Simulation summary

Q: What does DFT-PBE give for a neutral missing arsenic atom (site 1 of 5) in Al3Ga3As5Sb [P3m1] (pure-element reservoirs, 36-atom supercell)?
A: The formation energy is 2.82 eV.

Q: What does DFT-PBEsol give for the (11-20) surface of FeCo5 [P-6m2] (6.1 Å film) (remark: doubtful)?
A: The spin polarization near the Fermi level is -69.06 %.